Computed values

1. interstitial O near the interface of SiO2 on the polar faces of 4H-SiC, 0.4 Å into the amorphous SiO2 from interface 2, the C face, (000-1), of 4H-SiC against SiO2, bonded to 1 C + 1 Si at charge +1, bonded to 3 Si at charge -2: TASK (remark: one site in one model; one charge is only metastable; the same calculation in HSE06 missed its lab check) ε(+1/0) − E_VBM, 4H-SiC -1.70 eV, ε(0/-1) − E_VBM, 4H-SiC 3.06 eV